{"formula": "ordered Sn0.5Ge0.5Se0.5S0.5", "sg": "Pmc21", "xc": "optB86b-vdW", "net spin moment [Bohr magnetons per atom]": 0.00}
{"formula": "TaRu4Al3", "sg": "P4/mmm", "xc": "r2SCAN", "net spin moment [Bohr magnetons per atom]": 0.00}
{"formula": "RbCaAu2As2", "sg": "P-6m2", "xc": "r2SCAN", "net spin moment [Bohr magnetons per atom]": 0.00}
{"formula": "Ba31O30(OH)Br", "sg": "C2", "xc": "r2SCAN", "net spin moment [Bohr magnetons per atom]": 0.00}
{"formula": "RbSc2Hf5N8", "sg": "R-3m", "xc": "r2SCAN", "net spin moment [Bohr magnetons per atom]": 0.00}
{"formula": "GaB4As5", "sg": "I-4", "xc": "r2SCAN", "net spin moment [Bohr magnetons per atom]": 0.00}
{"formula": "KBaCaYTe4", "sg": "P2/m", "xc": "r2SCAN+rVV10", "net spin moment [Bohr magnetons per atom]": 0.00}
{"formula": "Ra2ZnTeO6", "sg": "Fm-3m", "xc": "r2SCAN", "net spin moment [Bohr magnetons per atom]": 0.00}
{"formula": "BaCd18Zn17Se36", "sg": "P-4m2", "xc": "HSEsol", "net spin moment [Bohr magnetons per atom]": 0.00}
{"formula": "CdSe2", "sg": "Pnnm", "xc": "r2SCANh", "net spin moment [Bohr magnetons per atom]": 0.00}
{"formula": "Ta2Sb", "sg": "P4/nmm", "xc": "r2SCAN+D4", "net spin moment [Bohr magnetons per atom]": 0.00}
{"formula": "Mg3Be12Al2N12", "sg": "P-31m", "xc": "r2SCAN", "net spin moment [Bohr magnetons per atom]": 0.00}
{"formula": "CsCr6Te8", "sg": "P-3", "xc": "PBEsol", "remark": "the magnetic order is undecided", "net spin moment [Bohr magnetons per atom]": 0.00}
{"formula": "Ta4SbSe2", "sg": "I4/mmm", "xc": "r2SCAN+D4", "remark": "the magnetic order is undecided", "net spin moment [Bohr magnetons per atom]": 0.00}
{"formula": "Zn2TiO4", "sg": "R-3", "xc": "r2SCAN+rVV10", "net spin moment [Bohr magnetons per atom]": 0.00}
{"formula": "BiSb3S6", "sg": "Pmc21", "xc": "r2SCAN+rVV10", "net spin moment [Bohr magnetons per atom]": 0.00}